DFT results

Compound & Symmetry & System & Theory & Result \\
\hline
orthorhombic CdBaO$_2$ & No. 62 & at 300 K & r2SCAN meta-GGA & κ$_{lat}$ 3.6 W/(m·K); isotopically pure lattice thermal conductivity 3.7 W/(m·K); phonon thermal conductivity for a grain size of 100 nm 2.7 W/(m·K); phonon thermal diffusivity 1.7 mm²/s; C$_V$ per unit volume 2.20 MJ/(m³ K); anharmonic linewidth/frequency (heat-capacity-weighted, %) 3.8 \\
rhombohedral Pu$_3$BiNa$_4$S$_8$ & No. 166 & at 300 K & r2SCAN meta-GGA & κ$_{lat}$ 2.2 W/(m·K); isotopically pure lattice thermal conductivity 2.2 W/(m·K); phonon thermal conductivity for a grain size of 100 nm 1.5 W/(m·K); phonon thermal diffusivity 1.3 mm²/s; C$_V$ per unit volume 1.64 MJ/(m³ K); anharmonic linewidth/frequency (heat-capacity-weighted, %) 3.3 \\
As2OS2 & P1 & at 300 K & r²SCAN+rVV10 & κ$_{lat}$ 1.5 W/(m·K); isotopically pure lattice thermal conductivity 1.5 W/(m·K); phonon thermal conductivity for a grain size of 100 nm 1.2 W/(m·K); phonon thermal diffusivity 0.87 mm²/s; C$_V$ per unit volume 1.73 MJ/(m³ K); anharmonic linewidth/frequency (heat-capacity-weighted, %) 2.6 \\
1T-hafnium ditelluride & No. 164 & at 300 K & r²SCAN+rVV10 & κ$_{lat}$ (a axis) 7.6 W/(m·K); b-direction phonon thermal conductivity k$_{ph}$ 7.6 W/(m·K); κ$_L$ along c 1.3 W/(m·K) \\
monoclinic V$_2$HfF$_8$ & No. 12 & at 300 K & r²SCAN+U & κ$_{lat}$ (a axis) 3.8 W/(m·K); b-direction phonon thermal conductivity k$_{ph}$ 6.1 W/(m·K); κ$_L$ along c 5.0 W/(m·K) \\
stannite copper zinc silicon selenide & - & at 300 K & r2SCAN meta-GGA & κ$_{lat}$ 5.6 W/(m·K); isotopically pure lattice thermal conductivity 5.7 W/(m·K); phonon thermal conductivity for a grain size of 100 nm 2.4 W/(m·K); phonon thermal diffusivity 3.1 mm²/s; C$_V$ per unit volume 1.83 MJ/(m³ K); anharmonic linewidth/frequency (heat-capacity-weighted, %) 2.2 \\
tetragonal Ga$_4$MnZnSe$_8$ & No. 81 & at 600 K & r²SCAN+rVV10 & κ$_{lat}$ (a axis) 2.9 W/(m·K); b-direction phonon thermal conductivity k$_{ph}$ 2.9 W/(m·K); κ$_L$ along c 3.7 W/(m·K) \\
monoclinic magnesium germanium nitride & No. 8 & at 600 K & r2SCAN meta-GGA & κ$_{lat}$ (a axis) 25 W/(m·K); b-direction phonon thermal conductivity k$_{ph}$ 36 W/(m·K); κ$_L$ along c 22 W/(m·K) \\
orthorhombic Al$_2$Se$_2$S & No. 44 & at 300 K & r²SCAN+rVV10 & κ$_{lat}$ 13 W/(m·K); isotopically pure lattice thermal conductivity 14 W/(m·K); phonon thermal conductivity for a grain size of 100 nm 7.3 W/(m·K); phonon thermal diffusivity 8.5 mm²/s; C$_V$ per unit volume 1.53 MJ/(m³ K); anharmonic linewidth/frequency (heat-capacity-weighted, %) 0.77 \\
KP4N7 & Pnma & at 300 K & r2SCAN meta-GGA & κ$_{lat}$ (a axis) 9.4 W/(m·K); b-direction phonon thermal conductivity k$_{ph}$ 8.9 W/(m·K); κ$_L$ along c 12 W/(m·K) \\
ZnSe2O5 & Pbcn & at 600 K & r2SCAN meta-GGA & κ$_{lat}$ 1.3 W/(m·K); isotopically pure lattice thermal conductivity 1.3 W/(m·K); phonon thermal conductivity for a grain size of 100 nm 1.2 W/(m·K); phonon thermal diffusivity 0.45 mm²/s; C$_V$ per unit volume 2.85 MJ/(m³ K); anharmonic linewidth/frequency (heat-capacity-weighted, %) 7.8 \\
MnSc2SnO6 & R3 & at 600 K & r²SCAN+U & κ$_{lat}$ 4.4 W/(m·K); isotopically pure lattice thermal conductivity 4.4 W/(m·K); phonon thermal conductivity for a grain size of 100 nm 3.2 W/(m·K); phonon thermal diffusivity 1.4 mm²/s; C$_V$ per unit volume 3.25 MJ/(m³ K); anharmonic linewidth/frequency (heat-capacity-weighted, %) 3.8 \\